HSE12 run on (100) La4InTe3 surface (space group I4/mmm), 6.4 Å thick film finished: density of states N(E) averaged over approximately EF ± 0.2 eV = 0.367 states/eV per atom
DFT-r2SCAN run on (10-10) ε-tantalum mononitride surface (space group P-62m), 7.5 Å thick film finished: density of states N(E) averaged over approximately EF ± 0.2 eV = 0.352 states/eV per atom
DFT-r2SCAN run on Au2Cu3 (space group Immm) finished: density of states N(E) averaged over approximately EF ± 0.2 eV = 0.265 states/eV per atom
DFT-HSE06 run on YZrAs (space group I4/mmm) finished: density of states N(E) averaged over approximately EF ± 0.2 eV = 0.723 states/eV per atom
DFT-PBEsol run on (0001) V3C2 surface (space group R-3c), 4.6 Å thick film finished: density of states N(E) averaged over approximately EF ± 0.2 eV = 0.717 states/eV per atom
DFT-PBEsol run on Mg4RhNi (space group P4/mmm), (110) surface, 8.8 Å film (remark: doubtful) finished: density of states N(E) averaged over approximately EF ± 0.2 eV = 0.500 states/eV per atom
DFT-r2SCAN run on Sr2IrO3, (100) film, about 7 Å thick (on the ordered crystal's own axes) finished: density of states N(E) averaged over approximately EF ± 0.2 eV = 0.407 states/eV per atom
DFT-PBEsol run on Hf2ZrCN2 (space group Immm) finished: density of states N(E) averaged over approximately EF ± 0.2 eV = 0.270 states/eV per atom, Voigt–Reuss–Hill shear modulus = 183.5 GPa, Hill-averaged Young's modulus = 448.1 GPa, ν (Hill average) = 0.221, longitudinal sound speed in the polycrystalline material = 6.698 km s⁻¹, polycrystalline transverse sound velocity = 4.009 km s⁻¹
DFT-HSE06 run on Mg2Y3Ag (space group P4/mmm), (110) surface, 5.2 Å film (remark: doubtful) finished: density of states N(E) averaged over approximately EF ± 0.2 eV = 1.044 states/eV per atom
HISS run on (010) FeCoSi surface (space group Pnma), 5.6 Å thick film finished: density of states N(E) averaged over approximately EF ± 0.2 eV = 0.123 states/eV per atom, spin polarization P close to the Fermi level = 85.78 %, highest spin moment of any atom = 3.219 Bohr magnetons
DFT (LDA) run on ZrNbMn2 (space group P4/mmm) finished: density of states N(E) averaged over approximately EF ± 0.2 eV = 0.912 states/eV per atom, average Fermi velocity = 3.481 10⁵ m/s, highest spin moment of any atom = 0.000 Bohr magnetons
DFT-r2SCAN run on Pt4Ni4Ga, (100) surface slab, around 8 Å in thickness, indices relative to the ordered structure's axes, outermost Ni exchanged for Au finished: density of states N(E) averaged over approximately EF ± 0.2 eV = 0.849 states/eV per atom
DFT-PBEsol run on (110) Mn2Fe3Pt2Ni3 surface (space group P4mm), 5.5 Å thick film (remark: not the ground state; doubtful) finished: density of states N(E) averaged over approximately EF ± 0.2 eV = 0.878 states/eV per atom, spin polarization P close to the Fermi level = -44.93 %
SOGGA run on (110) MgZr2Ti surface (space group P4/mmm), 4.3 Å thick film (remark: doubtful) finished: density of states N(E) averaged over approximately EF ± 0.2 eV = 1.290 states/eV per atom
WC run on (110) MnAl4 surface (space group I4/m), 13.2 Å thick film finished: density of states N(E) averaged over approximately EF ± 0.2 eV = 0.495 states/eV per atom, spin polarization P close to the Fermi level = -1.25 %, highest spin moment of any atom = 2.014 Bohr magnetons
optB88-vdW run on Mg2Au3Bi (space group P4/mmm), (101) surface, 9.5 Å film finished: density of states N(E) averaged over approximately EF ± 0.2 eV = 0.423 states/eV per atom
DFT-PBEsol run on (010) Rh2CoCu2Al5 surface (space group Amm2), 4.2 Å thick film finished: density of states N(E) averaged over approximately EF ± 0.2 eV = 0.603 states/eV per atom, highest spin moment of any atom = 0.000 Bohr magnetons
DFT (LDA) run on TaV3Te8 (space group R-3m), two-dimensional (2D) nanosheet, 2-layer-thick film finished: density of states N(E) averaged over approximately EF ± 0.2 eV = 0.393 states/eV per atom, spin polarization P close to the Fermi level = 3.40 %, highest spin moment of any atom = 1.359 Bohr magnetons
DFT-PBEsol run on (101) Hf5Rh4Zn surface (space group P4/mmm), 12.9 Å thick film finished: density of states N(E) averaged over approximately EF ± 0.2 eV = 0.751 states/eV per atom
DFT-HSE06 run on (101) AgCu2Al2 surface (space group P4/mbm), 10.3 Å thick film finished: density of states N(E) averaged over approximately EF ± 0.2 eV = 0.261 states/eV per atom
BEEF-vdW run on Ti7Nb3 (space group C2/m), (110) surface, 13.0 Å film finished: density of states N(E) averaged over approximately EF ± 0.2 eV = 1.526 states/eV per atom
HISS run on (110) Ca3Zn2Si4 surface (space group C2/m), 7.7 Å thick film finished: density of states N(E) averaged over approximately EF ± 0.2 eV = 0.207 states/eV per atom
HSE06+D3(BJ) run on Hf3Te2 (space group I4/mmm), sheet, 1 layer finished: density of states N(E) averaged over approximately EF ± 0.2 eV = 0.288 states/eV per atom
DFT-PBEsol run on GdPtSi, (110) surface slab, film thickness ~7 Å finished: density of states N(E) averaged over approximately EF ± 0.2 eV = 0.767 states/eV per atom, spin polarization P close to the Fermi level = -4.21 %, highest spin moment of any atom = 6.995 Bohr magnetons